Simulation summary

Task: estimate the RPBE//rev-vdW-DF2 result for the SiH3Cl* → SiH2Cl* + H* step on Si-terminated TaSi2(10-12) at a N(CH3)2 precoverage of 3.9 nm⁻² (1.53 nm² surface supercell) (remark: the saddle has no imaginary mode on a rigid slab; the layer rearranges into a higher form than its reference, and a lower one may exist; it binds differently on the clean surface).
Answer: transition-state destabilisation relative to the clean surface, both energies referenced to the gas (positive = less stable) 0.98 eV

Task: estimate the r²SCAN ΔSCF on r²SCAN+rVV10 geometries result for a Si atom (in SiH; bonded to H, and to 4 Ta of the surface) of the adsorbed product of the step SiH3* → SiH2* + H* (earlier: SiH4 dissociates at its bond to H) on uncovered (110) face of tantalum (at a coverage of 0.81/nm²) (remark: its lab check passed, but had no case like this; the product may have lower forms).
Answer: BE(Si 2p3/2) relative to the Fermi edge with single-line experimental calibration 98.74 eV

Q: What does r2SCAN give for an In atom (bonded to 5 O; to 6 O without the defect; 2.06 Å from the defect) at an O vacancy (charge 0; the missing O was bonded to 2 In and 2 Zn; nearest metals Zn at 1.7 Å, In at 1.8 Å, In at 2.1 Å, Zn at 2.3 Å and Zn at 3.0 Å) in amorphous In-Zn oxide (In:Zn = 1:1) (remark: such values missed their lab check, which had only other elements; a learned potential made the glass; the sign means little, as η is near 1)?
A: The ¹¹⁵In quadrupole coupling C_Q (eQV_zz/h) is -118 MHz and the asymmetry parameter of the nuclear quadrupole interaction is 0.93.

Q: What does PBEsol give for the band of the antisymmetric C-H stretch of CH3 bonded to N (the 2nd highest in wavenumber of 3 such; 2 modes per cell) at the reacting site after the step SiMe2(NMe2)2 → SiMe2(NMe2)* + NMe2* on clean (-111) surface of HfO2 in the monoclinic phase (1.3 nm² supercell) (remark: not checked against measurements; the product may have lower forms)?
A: The infrared intensity I_⊥ (per cell, field perpendicular to the surface plane) is 14 km/mol.